Simulation summary

formula & symmetry & system & functional & remark & result \\
\hline
unmodified β-Ga2O3(010) surface & - & reaction Ga* + H(Me2amd)(g) → Ga(Me2amd)* + H* (on O) (Me2amd = N,N'-dimethylacetamidinate) at a top Ga atom (originally bonded to 3 O), 1.37 nm² cell & HSE06-D3(BJ)//r²SCAN+rVV10 & not checked against measurements; the surface is metastable, as it has a lower form & ΔE of ligand uptake -3.71 eV \\
InGaZnO4 in the amorphous phase & - & O atom (bonded to 1 In, 1 Ga and 2 Zn at 1.84 to 2.51 Å), defect-free, quenched sample 8 & r²SCAN with semicore states & such values missed their lab check; a learned potential made the glass & ¹⁷O quadrupolar coupling constant C_Q 2.62 MHz \\
hydrogenated amorphous silicon carbide (a-SiC:H, 42 at.% H, Si40C44H60 cell) & - & reaction Si-C + NH3 → Si-NH2 + H-C of one molecule with one Si-C bond, at one 1.92 Å bond picked for a low transition state, with the attacked Si bonded to 1 H and 3 C, and the leaving C to 4 Si at angles of 82°, 110° and 130° to the bond & PBE0-D3(BJ) on r²SCAN+rVV10 geometries & the same calculation in r2SCAN+rVV10 missed its lab check on reaction energies; the glass is a bond-switching model; the molecule falls apart with no barrier & energy of reaction from the separated gas molecule and glass, negative when energetically favored -0.61 eV \\
AuCl(PF3) → AuCl + PF3 (gas phase) & - & - & r²SCAN-D4//ωB97X-D3(BJ) & not checked against measurements & bond cleavage energy at 0 K 2.65 eV \\
cation-codoped polar orthorhombic HfO2 containing Sc (12.5% of cation sites) and Ta (12.5% of cation sites) & - & stress-free, one quasi-random Hf24Sc4Ta4O64 cell, uniform polarization reversal with oxygen crossing the cation planes, through Pbcm & DFT (r2SCAN) & the same calculation in r2SCAN+rVV10 missed its lab check; real films switch at far lower fields & ideal coercive field from the steepest point of the switching energy profile, forward 19.6 MV/cm; backward intrinsic coercive field (maximum-slope estimate from the switching path) 18.5 MV/cm \\
bimolecular surface step on Al/Co-terminated CoAl(110) that takes Co(tmeda)Cl2* + AlH(CH3)2* to Co(tmeda)Cl* + AlH(CH3)2Cl* & - & tmeda: tetramethylethylenediamine & optB88-vdW//rev-vdW-DF2 & the same calculation in rev-vdW-DF2 missed its lab check; only an estimate, as no saddle converged; further bonds break past the saddle & reaction barrier referenced to the separately adsorbed reactants 0.21 eV \\
second transition state in the aqueous oxidation of the Ge-Si bond of Ge(OSiH3)(SiH3)2-SiH3 (a cluster model of SiGe under its native oxide) by HO2⁻ & - & 3 further explicit waters, etchant at 1 mol/L, multistep oxidation; at this point: Si-O forms and Ge-O breaks & B3LYP-D4/C-PCM & - & distance between the central Ge and the leaving Si 2.378 angstrom; magnitude of the imaginary frequency ν‡ 58 1/cm \\
Pca2₁ Hf0.5Zr0.5O2 with 3.12% Mg on cation sites, compensated by vacancies on 1.56% of O sites & - & (111) film at -3% biaxial strain, one quasi-random Zr16Hf15MgO63 cell, lowest unconstrained path found for polarization reversal in 32 formula units & HSE06 on r²SCAN+rVV10 geometries & - & calculated bandgap (at the transition state) 5.3 eV \\
the reaction MoCl5* → MoCl4* + Cl* on Si-terminated tetragonal MoSi2(112) precovered with 16.9 Si per nm² & - & 1.24 nm² cell & harmonic transition-state theory on r²SCAN+rVV10//rev-vdW-DF2 & the same calculation in rev-vdW-DF2 missed its lab check on clean surfaces' barriers; the surface itself rearranges; the layer rearranges into a lower form than its reference; the layer has a lower arrangement that the search missed; counts from the reactant's rearranged layer; the top may be too high, as its layer is in a higher form than the reactant's; may be too fast, as any rise to the separated fragments isn't counted & log10 of the forward rate constant in s⁻¹ at 200 °C 4.1; log10 of the forward rate constant in s⁻¹ at 300 °C 5.7; log10 of the forward rate constant in s⁻¹ at 400 °C 6.8 \\
SiI2CH3 adsorbed on Si-terminated Mo3Si(110) & - & - & rev-vdW-DF2 & - & minimum bond length from adsorbed-species silicon to surface molybdenum 2.46 angstrom; minimum bond length from adsorbed-species iodine to surface molybdenum 2.98 angstrom; internal C-H bond length of the adsorbate 1.10 angstrom; internal C-Si bond length of the adsorbate 1.89 angstrom; internal Si-I bond length of the adsorbate 2.69 angstrom \\
CoSi2 & Fm-3m & Ag migration by the vacancy mechanism, on Si's site, paired with a vacancy of Si & DFT (r2SCAN) & a structure wasn't relaxed in its final electronic state & Q_Bader(Ag), lowest-energy state -0.08 e; μ(Ag) in the lowest-energy state 0.0 μ_B; defect relaxation volume in the ground state -4.0 Å³; nearest silver-cobalt separation in the lowest-energy state 2.57 angstrom; nearest silver-silicon separation in the lowest-energy state 2.58 angstrom \\
post-reaction complex of the ligand exchange CuCl + AlI3 → CuI + AlClI2 in the gas phase & - & singlet & ωB97X-D3(BJ) & - & entropy difference ΔS vs. free reactants (298 K, 1 bar) -147.3 J/(mol K); length of the additional Cu-Al bond between the two reactants 2.67 angstrom; Cu-Al MBO (additional reactant–reactant bond) 0.16; length of the additional Cu-I bond between the two reactants 2.45 angstrom; Cu-I MBO (additional reactant–reactant bond) 0.76; sum of Hirshfeld atomic charges Σq over the fragment from reactant 1 0.09 e \\